* B-ditantalum pentoxide (space group C2/c, #15), (010) biaxial strain, ε$_∥$ = +2.25%, ε$_⊥$ = 0: DFT (PBEsol) (remark: doubtful) electron band mass 1.29 mₑ
* tetragonal barium calcium tungsten oxide (Ba$_2$CaWO$_6$) (space group I4/m, #87), (110) biaxial strain, ε$_∥$ = -4.5%, ε$_⊥$ = 0: DFT (PBEsol) electron band mass 0.77 mₑ